Calculated properties

1. AlN2Ti (I41/amd), interstitial He atom (He_i), another low site, He next to 1 Al and 2 N, 0.95 Å from the nearest ideal Al site: r2SCAN (remark: not checked against measurements) energy relative to r2SCAN's most stable site (He next to 2 Ti, 4 N and 2 Al), without zero-point energy 0.01 eV
2. Ni3Al (Pm-3m), interstitial I, another low site, I takes a site of Al and pushes that atom out, I next to 12 Ni, one Al atom moved from its own site to a site of Ni, host Ni displaced off the lattice sites, 0.04 Å from the nearest ideal Al site: RPBE on rescaled r2SCAN geometries (remark: not checked against measurements; run without spin, though r2SCAN would give the crystal moments; the lowest interstitial has a host atom off its site, which may take a high barrier to reach; the small cell strains the interstitial, raising its energy) relative energy (above r2SCAN's most stable site, which has I next to 12 Ni, one Al atom moved from its own site to a site of Ni, host Ni displaced off the lattice sites; without zero-point energy) 0.05 eV